| compound | space group | system | functional | relative volume variation [%] |
|---|---|---|---|---|
| Zr4Al3C6 | P63/mmc | at 2.5 GPa | r2SCAN | -1.161 |
| InPS4 | I-4 | at 4 GPa | PBE | -14.32 |